amorphous InGaZnO4 of low density (5.53 g/cm³), O atom (bonded to 1 In, 1 Ga and 1 Zn; to 2 In, 1 Ga and 1 Zn without the defect; 3.47 Å from the defect) at an O vacancy holding two H (charge 0; as two H on metals; the missing O was bonded to 3 In and 1 Ga; nearest metals Ga at 1.9 Å, In at 2.3 Å, In at 2.4 Å, In at 2.8 Å and In at 3.6 Å) by r²SCAN (remark: such values missed their lab check; a learned potential made the glass; includes a lasting rearrangement of the glass) → ¹⁷O quadrupolar coupling constant C_Q 3.51 MHz, electric field gradient asymmetry parameter 0.67